Q: What does phonons alone in PBEsol, at 300 K give for cubic TiCo2Be (Fm-3m)?
A: The electron MFP at 300 K is 41.1 nm.

Task: estimate the phonons alone in PBEsol, at 300 K result for rhombohedral SrCu2Ga (R-3m).
Answer: electron MFP at 300 K 8.9 nm

Q: What does phonons alone in PBEsol, at 300 K give for alpha-MoSi2 (I4/mmm)?
A: The electron MFP at 300 K is 37.4 nm.

Task: estimate the phonons alone in PBEsol, at 300 K result for tetragonal Lu2Os (I4/mmm).
Answer: electron MFP at 300 K 21.3 nm

Task: estimate the phonons alone in PBEsol, at 300 K result for trigonal LiNi2Al3 (P-3m1).
Answer: electron MFP at 300 K 19.2 nm

Q: What does phonons alone in PBEsol, at 300 K give for trigonal ZrCu2P2 (P-3m1)?
A: The electron MFP at 300 K is 19.8 nm.

Task: estimate the phonons alone in PBEsol, at 300 K result for BaFe2Al6Si3 (P6/mmm).
Answer: electron MFP at 300 K 15.4 nm

Task: estimate the phonons alone in PBEsol, at 300 K result for B20 rhodium monogermanide.
Answer: electron MFP at 300 K 12.6 nm

Q: What does phonons alone in PBEsol, at 300 K give for tetragonal strontium pernitride (SrN2) (I4/mmm)?
A: The electron MFP at 300 K is 9.3 nm.

Task: estimate the phonons alone in PBEsol, at 300 K result for orthorhombic RhCuGaAl (Cmme).
Answer: electron MFP at 300 K 49.3 nm

Q: What does phonons alone in PBEsol, at 300 K give for Lu3NiGa5 (P-62m)?
A: The electron MFP at 300 K is 10.8 nm.

Task: estimate the phonons alone in PBEsol, at 300 K result for rhombohedral Sc4CS3 (R-3m).
Answer: electron MFP at 300 K 7.1 nm

Task: estimate the phonons alone in PBEsol, at 300 K result for Heusler MgPd2In.
Answer: electron MFP at 300 K 15.8 nm

Task: estimate the phonons alone in PBEsol, at 300 K result for tetragonal BaMg2GeSi (I4mm).
Answer: electron MFP at 300 K 9.7 nm

Q: What does phonons alone in PBEsol, at 300 K give for tetragonal MgHg2 (I4/mmm)?
A: The electron MFP at 300 K is 11.0 nm.

Q: What does phonons alone in PBEsol, at 300 K give for SrGa2Al2 (I4/mmm)?
A: The electron MFP at 300 K is 10.2 nm.

Task: estimate the phonons alone in PBEsol, at 300 K result for LiPt2In (I4/mmm).
Answer: electron MFP at 300 K 26.1 nm

Q: What does phonons alone in PBEsol, at 300 K give for BaLaOs2N4 (P4/mmm)?
A: The electron MFP at 300 K is 16.2 nm.

Q: What does phonons alone in PBEsol, at 300 K give for tetragonal Nb3Re (P4/mmm)?
A: The electron MFP at 300 K is 14.4 nm.

Q: What does phonons alone in PBEsol, at 300 K give for CaRhGeH (P4/nmm)?
A: The electron MFP at 300 K is 13.3 nm.

Task: estimate the phonons alone in PBEsol, at 300 K result for tetragonal BaCu2GeAs (I4mm).
Answer: electron MFP at 300 K 6.2 nm

Task: estimate the phonons alone in PBEsol, at 300 K result for orthorhombic CaZr2N3 (Immm).
Answer: electron MFP at 300 K 6.9 nm

Task: estimate the phonons alone in PBEsol, at 300 K result for hexagonal ordered Ta0.5Nb0.5C (P6_3/mmc).
Answer: electron MFP at 300 K 9.2 nm

Task: estimate the phonons alone in PBEsol, at 300 K result for tetragonal NiPtZn2 (I4/mmm).
Answer: electron MFP at 300 K 28.7 nm

Q: What does phonons alone in r2SCAN, at 300 K give for Lu2Ni2Sn (Immm)?
A: The electron MFP at 300 K is 5.6 nm.

Q: What does phonons alone in PBEsol, at 300 K give for rhombohedral LiMoN2 (R3m)?
A: The electron MFP at 300 K is 0.8 nm.

Q: What does phonons alone in PBEsol, at 300 K give for Ti2InB (P63/mmc)?
A: The electron MFP at 300 K is 5.9 nm.

Task: estimate the phonons alone in PBEsol, at 300 K result for NaRhH3 (Pm-3m).
Answer: electron MFP at 300 K 88.8 nm

Q: What does phonons alone in PBEsol, at 300 K give for Sc3InO (Pm-3m)?
A: The electron MFP at 300 K is 5.8 nm.

Task: estimate the phonons alone in PBEsol, at 300 K result for trigonal Ba2AcN2 (P-3m1).
Answer: electron MFP at 300 K 3.7 nm

Q: What does phonons alone in PBEsol, at 300 K give for hexagonal Mg6RhCd2 (P-62m)?
A: The electron MFP at 300 K is 13.9 nm.

Task: estimate the phonons alone in PBEsol, at 300 K result for cubic LiMgPdPt (F-43m).
Answer: electron MFP at 300 K 40.7 nm